First-principles data

SnS2 [I4/m], +1.5% uniaxial strain along [001] by GGA-PBEsol -> mean lateral strain ε_lat -0.630 %
Zn3SSe2 [P3m1], +1% uniaxial strain along [1-100] by GGA-PBEsol (remark: doubtful) -> mean clamped-ion dielectric constant 6.989, static refractive index n(0) averaged over directions 2.644
Ni4MgGe [P-6m2], at 10 GPa by GGA-PBEsol -> average volume per atom 11.1 Å³/atom
Fe5PtNi4 [P4/mmm], +3.6% shear strain between [100] and [001] by GGA-PBEsol -> magnetization M 1.61 Bohr magnetons per atom